First-principles data

Task: estimate the r2SCAN result for tetragonal Y3Pd15Bi2 (P4/mmm).
Answer: modulus of rigidity 52 GPa and Young's modulus of elasticity 139 GPa

Task: estimate the r²SCAN+U result for triclinic Y7HfW7SiO32 (P1).
Answer: modulus of rigidity 67 GPa and Young's modulus of elasticity 175 GPa

Task: estimate the r2SCAN result for tetragonal Zr4Si4As2SeS (P4/nmm).
Answer: modulus of rigidity 81 GPa and Young's modulus of elasticity 196 GPa

Q: What does r2SCAN give for cubic Cs2ScInF6 (Fm-3m)?
A: The modulus of rigidity is 13 GPa and the Young's modulus of elasticity is 35 GPa.

Q: What does r2SCAN give for monoclinic Al8C3N4 (Cm)?
A: The modulus of rigidity is 126 GPa and the Young's modulus of elasticity is 308 GPa.

Task: estimate the r2SCAN result for Ge7Nb3N12 (P63/mcm).
Answer: modulus of rigidity 68 GPa and Young's modulus of elasticity 174 GPa

Q: What does r2SCAN give for triclinic MgMo3Se4 (P-1)?
A: The modulus of rigidity is 34 GPa and the Young's modulus of elasticity is 85 GPa.

Q: What does r2SCAN give for Ba6Mg2MnSnMo2O18 (Immm)?
A: The modulus of rigidity is 87 GPa and the Young's modulus of elasticity is 215 GPa.

Task: estimate the r²SCAN+rVV10 result for CsAgHg2Si2Te6 (P-1).
Answer: modulus of rigidity 7 GPa and Young's modulus of elasticity 18 GPa

Task: estimate the r²SCAN+rVV10 result for tetragonal BaLa4Y3Sb3Te5 (P4/mmm).
Answer: modulus of rigidity 31 GPa and Young's modulus of elasticity 79 GPa

Q: What does r²SCAN+rVV10 give for beta-cesium tin iodide?
A: The modulus of rigidity is 8 GPa and the Young's modulus of elasticity is 22 GPa.

Q: What does r²SCAN+rVV10 give for trigonal Be4PoSe3 (P3m1)?
A: The modulus of rigidity is 48 GPa and the Young's modulus of elasticity is 119 GPa.

Task: estimate the r²SCAN+U result for orthorhombic bismuth ferrite (Pcca).
Answer: modulus of rigidity 33 GPa and Young's modulus of elasticity 86 GPa

Q: What does r2SCAN give for cubic Mg6SbPN2 (Fm-3m)?
A: The modulus of rigidity is 76 GPa and the Young's modulus of elasticity is 179 GPa.

Task: estimate the r2SCAN result for monoclinic YBi2ScO8 (C2/c).
Answer: modulus of rigidity 66 GPa and Young's modulus of elasticity 170 GPa

Task: estimate the r2SCAN result for orthorhombic InAlO3 (Pna21).
Answer: modulus of rigidity 60 GPa and Young's modulus of elasticity 156 GPa

Task: estimate the r²SCAN+rVV10 result for rhombohedral BaAc2O4 (R-3m).
Answer: modulus of rigidity 36 GPa and Young's modulus of elasticity 97 GPa

Task: estimate the r2SCAN result for Zr6In4C3H2 (P-3m1).
Answer: modulus of rigidity 62 GPa and Young's modulus of elasticity 157 GPa

Q: What does r2SCAN give for tetragonal Ta4NbC5 (I4/m)?
A: The modulus of rigidity is 227 GPa and the Young's modulus of elasticity is 555 GPa.

Q: What does r²SCAN+rVV10 give for hexagonal SrCaBi2 (P-6m2)?
A: The modulus of rigidity is 18 GPa and the Young's modulus of elasticity is 47 GPa.

Q: What does r²SCAN+rVV10 give for rhombohedral SiB6CP6 (R3m)?
A: The modulus of rigidity is 173 GPa and the Young's modulus of elasticity is 392 GPa.

Task: estimate the r2SCAN result for rhombohedral Ti16Ru15Sb (R3m).
Answer: modulus of rigidity 113 GPa and Young's modulus of elasticity 289 GPa

Q: What does r2SCAN give for hexagonal ScAu2Al (P63/mmc)?
A: The modulus of rigidity is 57 GPa and the Young's modulus of elasticity is 148 GPa.

Q: What does r2SCAN give for orthorhombic K2SnO2 (P212121)?
A: The modulus of rigidity is 17 GPa and the Young's modulus of elasticity is 42 GPa.

Q: What does r2SCAN give for orthorhombic Sc3SiB4 (Pmmm)?
A: The modulus of rigidity is 152 GPa and the Young's modulus of elasticity is 346 GPa.

Q: What does r2SCAN give for orthorhombic VReN3 (Cmcm)?
A: The modulus of rigidity is 148 GPa and the Young's modulus of elasticity is 377 GPa.

Task: estimate the r2SCAN result for monoclinic Tl2NbV5O16 (P21/m).
Answer: modulus of rigidity 12 GPa and Young's modulus of elasticity 28 GPa

Task: estimate the r2SCAN result for LuNi3 (Pm-3m).
Answer: modulus of rigidity 74 GPa and Young's modulus of elasticity 190 GPa

Q: What does r2SCAN give for cubic BaCaAlTaO6 (F-43m)?
A: The modulus of rigidity is 106 GPa and the Young's modulus of elasticity is 266 GPa.

Q: What does r²SCAN+rVV10 give for orthorhombic ZnSc2Se4 (Pnma)?
A: The modulus of rigidity is 33 GPa and the Young's modulus of elasticity is 84 GPa.

Q: What does r2SCAN give for orthorhombic Ta4W5Re3C8N4 (Imm2)?
A: The modulus of rigidity is 279 GPa and the Young's modulus of elasticity is 678 GPa.

Q: What does r2SCAN give for trigonal TlTi2TaS6 (P-31m)?
A: The modulus of rigidity is 22 GPa and the Young's modulus of elasticity is 54 GPa.